baddeleyite (zirconium dioxide), (Sc_{Zr}–Cl_{O}) defect complex, ground-state configuration in each charge state; r2SCAN (remark: not checked against measurements); relaxation volume in charge state -1 with the Fermi level at the valence band maximum: 6.4 Å^3; charge-state -1 relaxation volume, Fermi level pinned to the conduction band edge: 6.2 Å^3
bixbyite In2O3 (Ia-3), Ga on In's site next to interstitial F, in its lowest form at each charge; r2SCAN (remark: not checked against measurements); relaxation volume of the defect with charge 0: -0.9 Å^3
monoclinic hafnia (#14), (Sr_{Hf}–S_{O}) defect complex, ground-state configuration in each charge state; DD-r²SCAN (remark: not checked against measurements); relaxation volume of the defect with charge 0: 14.5 Å^3; slope of the defect formation energy versus biaxial strain in the (001) plane (tensile positive) for charge state 0: -405 meV/%; dE_f/dε (uniaxial stress ∥ [100], tensile ε > 0, q = 0): -127 meV/%
4H-silicon carbide, (Si_{C}–O_{C}) defect complex, ground-state configuration in each charge state; DD-r²SCAN (remark: not checked against measurements); relaxation volume of the defect with charge 0: 17.1 Å^3; slope of the defect formation energy versus biaxial strain in the (001) plane (tensile positive) for charge state 0: -403 meV/%; dE_f/dε for uniaxial stress ∥ [100] (ε > 0 in tension, q = 0, min. over orientations): -251 meV/%; strain derivative of the defect formation energy for uniaxial stress along [100] (tensile strain positive), charge state 0, maximum over defect orientations: 7 meV/%
GaN (gallium(III) nitride), (Vac_{N}–Ca_{Ga}) defect complex, ground-state configuration in each charge state; DD-r²SCAN (remark: not checked against measurements); relaxation volume in charge state +1 with the Fermi level at the valence band maximum: 10.9 Å^3; charge-state +1 relaxation volume, Fermi level pinned to the conduction band edge: 17.0 Å^3; dΔE_f/dε for (001) in-plane biaxial strain (positive in tension), q = +1, ε_F = 0 at the VBM: -275 meV/%; rate of change of the formation energy with uniaxial-stress tensile strain along [100], q = +1, Fermi energy at the valence band edge, lowest value over orientations: -100 meV/%; maximum strain derivative of the defect formation energy over orientations, uniaxial tension along [100], charge state +1, Fermi level at the VBM: -79 meV/%
diamond cubic Si (Fd-3m), Zn on Si's site next to interstitial F, in its lowest form at each charge; DD-r²SCAN (remark: the spin is unsure); relaxation volume in charge state +1 with the Fermi level at the valence band maximum: 15.7 Å^3; charge-state +1 relaxation volume, Fermi level pinned to the conduction band edge: 13.0 Å^3; dΔE_f/dε for (001) in-plane biaxial strain (positive in tension), q = +1, ε_F = 0 at the VBM: -123 meV/%; rate of change of the formation energy with uniaxial-stress tensile strain along [110], q = +1, Fermi energy at the valence band edge, lowest value over orientations: -102 meV/%; maximum strain derivative of the defect formation energy over orientations, uniaxial tension along [110], charge state +1, Fermi level at the VBM: -13 meV/%
theta-aluminum oxide, (Mg_{Al}–F_{O}) defect complex, ground-state configuration in each charge state; DD-r²SCAN (remark: not checked against measurements); relaxation volume in charge state -2 with the Fermi level at the valence band maximum: 9.7 Å^3; charge-state -2 relaxation volume, Fermi level pinned to the conduction band edge: -4.8 Å^3; dΔE_f/dε for (001) in-plane biaxial strain (positive in tension), q = -2, ε_F = 0 at the VBM: -123 meV/%; dE_f/dε (uniaxial stress ∥ [100], tensile ε > 0, q = -2, E_F = E_VBM): -18 meV/%
MgO (magnesia), (Li_{Mg}–Ga_{Mg}) defect complex, ground-state configuration in each charge state; r2SCAN (remark: the pair may not be bound; not checked against measurements); relaxation volume in charge state -2 with the Fermi level at the valence band maximum: 15.9 Å^3; charge-state -2 relaxation volume, Fermi level pinned to the conduction band edge: -3.7 Å^3; biaxial strain coefficient of the defect formation energy ((001) plane, tensile positive), lowest value over all orientations, charge state -2, Fermi energy at the valence-band edge: -230 meV/%; largest (most positive) strain derivative of the formation energy among defect orientations, (001) biaxial tension, charge state -2, Fermi level at the valence band maximum: -228 meV/%; rate of change of the formation energy with uniaxial-stress tensile strain along [110], q = -2, Fermi energy at the valence band edge, lowest value over orientations: -116 meV/%; maximum strain derivative of the defect formation energy over orientations, uniaxial tension along [110], charge state -2, Fermi level at the VBM: -100 meV/%